First-principles data

Q: What does DFT (r2SCAN) give for GeSiC2 (space group P-4m2)?
A: The lattice constant a is 3.156 Å, the lattice constant c is 4.457 Å, the density is 4.665 g/cm³, the mean distance to the nearest neighbour is 1.915 Å, the shortest distance from Ge to its first shell of neighbours is 1.969 Å and the longest distance from Ge to its first shell of neighbours is 1.969 Å.

Q: What does DFT (r2SCAN) give for YSc2In2N5 (space group R-3m) (-2.25% equibiaxial strain in (0001))?
A: The energy relative to the unstrained cell is 18.66 meV/atom and the mean in-plane stress, positive in tension is -10.62 GPa.

Q: What does rVV10 give for WMo2Se2Te4 (space group P3m1) ((0001) in-plane biaxial strain of +2%, no out-of-plane cell relaxation)?
A: The energy relative to the unstrained cell is 9.667 meV/atom and the mean in-plane stress, positive in tension is 2.928 GPa.

Q: What does PET-OMAD-S (machine-learned potential) give for Sr2N2Cl (space group C2/c)?
A: The volume is 19.3 Å³ per atom.

Q: What does GFN1-xTB (tight binding) give for Ge5Si7 (space group P3m1)?
A: The volume is 22.9 Å³ per atom.

Task: estimate the DFT (LDA) result for Ti3RuCN3 (space group Pmm2) (remark: doubtful: it includes the strain energy of another functional's geometry).
Answer: energy of formation -1.54 eV per atom

Q: What does DFT-PBEsol give for LiIrSe2 (space group R-3m) (-3% biaxial strain in the (11-20) plane)?
A: The energy relative to the unstrained cell is 11.91 meV/atom and the mean in-plane stress, positive in tension is -3.656 GPa.

Task: estimate the SevenNet-0+D3(BJ) (machine-learned potential) result for SrCaI4 (space group P2/m) (-1% equibiaxial strain in (100)).
Answer: volume 41.1 Å³ per atom

Q: What does WC give for LaYSc2Ge2O10 (space group C2)?
A: The hole mass (harmonic mean over directions) is 1.110 m_e.

Task: estimate the PBEsol+D3(BJ) result for chalcopyrite MgGeAs2 (pressure: 1.5 GPa).
Answer: lowest optical phonon at the zone centre (negative if imaginary) 51.94 cm⁻¹

Task: estimate the DFT (r2SCAN) result for Ti3NbW2Al2 (space group I4mm).
Answer: volume 16.3 Å³ per atom

Task: estimate the DFT-PBEsol result for CsRbCaH4 (space group I4mm).
Answer: bulk modulus 18 GPa

Q: What does HISS+SOC give for AuCuSi (space group F-43m)?
A: The calculated band gap is 0.00 eV.

Q: What does DFT-PBEsol give for ZrNbVW (space group F-43m)?
A: The lowest optical phonon at the zone centre (negative if imaginary) is 149.8 cm⁻¹, the electron-phonon coupling constant λ is 1.217 and the electrons' mean free path at 300 K is 1.939 nm.

Q: What does hybrid DFT (HSE06) give for YTlSTe (space group R3m) (remark: without LO-TO splitting)?
A: The top optical phonon is 221 cm⁻¹.

Task: estimate the MACE-MPA-0 (machine-learned potential) result for WMoIrAl (space group F-43m).
Answer: energy of formation -0.25 eV per atom